[PET-OMat-S (machine-learned potential)] cubic Fe5Hf [F-43m], under 7.5 GPa pressure (remark: without LO-TO splitting): highest phonon wavenumber at q = 0 (without LO–TO splitting) = 415 cm⁻¹